First-principles data

With SG4, we obtain for cubic lithium copper sulfide (LiCuS) (F4̄3m, cubic) an effective mass of electrons of 0.19 m₀.